First-principles data

| Compound | Symmetry | Theory | Magnetization M [μ_B/atom] |
|---|---|---|---|
| FeNiB2 | Imma | DFT (PBE) | 0.19 |